First-principles data

A surface Hf atom (bonded to 4 O and 2 F, and to F of the adsorbate; 3.4 Å below the adsorbate-free surface's top heavy atom) beside intact adsorbed WF6 on amorphous HfO₂ with 6.7 F atoms/nm² (θ = 0.84 nm⁻²) was studied in r²SCAN ΔSCF on r²SCAN+rVV10 geometries (remark: its lab check passed, but had no case like this; one small patch, and a learned potential made the glass; the surface is metastable, as it has a lower form; its calibration, in a metal, may not carry over; a bond of the surface opens; less sure for a transition metal in a compound), where its core-level Hf 4f7/2 binding energy (from the vacuum level of the adsorbate-free surface, calibrated to one measured line) equals 22.79 eV.